Simulation summary

| compound | symmetry | case | functional | mean separation of the defect's sulfur atom from 4 neighbouring zinc atoms [Å] |
|---|---|---|---|---|
| wurtzite zinc(II) oxide | P63mc, No. 186 | S_O center, C3v-symmetric defect, net charge 0 | PBEsol at r2SCAN's lattice | 2.237 |